First-principles data

TaMn2Ba4SbO11F (space group I4mm) by r²SCAN → V/N 14 Å³/atom